Computed values

## Ca3SnSe4, slab cut parallel to the (110) plane, approximately 12 Å thick, {100} in cubic notation, with zinc replacing the outermost calcium
DFT (PBEsol) results
remark: doubtful
work function: 5.32 eV

## PtCuAl3 (P3m1), (11-20) surface, 4.2 Å film
DFT (PBEsol) results
work function: 4.72 eV